Crystal & Symmetry & Case & Method & Result \\
\hline
Ti2O3(NO3)2 & C2/m & - & r²SCAN+U+rVV10 & volume 11.3 Å³ per atom \\
ScSbS3 & Pnma & - & r²SCAN+rVV10 & energy of formation -1.27 eV per atom \\
NaLiS & P-62m & - & r²SCAN+rVV10 & shear modulus 30 GPa; Young's modulus 72 GPa \\
YZrIrO6 & P2_1/c & - & HSE & net moment 0.00 μB per atom \\
V2P & Pnma & - & r²SCAN & volume 12.5 Å³ per atom \\
La2YSe & P4/nmm & - & r²SCAN & density 5.61 g/cm³; cohesive energy 4.62 eV/atom; states at Fermi level 0.782 per eV per atom \\
Li4BeSe3 & I41/a & - & HSEsol & computed least direct gap 3.38 eV; computed band gap with spin-orbit coupling 3.31 eV; density 3.33 g/cm³; energy above competing phases 121 meV/atom \\
Bi2CrSbS6 & P21/m & - & r²SCAN+rVV10 & computed least direct gap 1.18 eV \\
VPd4Cu3 & Im-3m & - & r²SCAN & volume 13.6 Å³ per atom \\
AcPtBi & P6_3/mmc & - & the relaxation of a second structure type (r²SCAN) & computed change of the functional's gap to the half-Heusler form 0.00 eV; change of volume to the half-Heusler form 5.0 % \\
Co3RhSi2 & P2_1/m & spin polarization neglected & r²SCAN & volume 11.0 Å³ per atom \\
PtSe & R-3m & (0001)-oriented surface & r²SCAN & work function 5.18 eV \\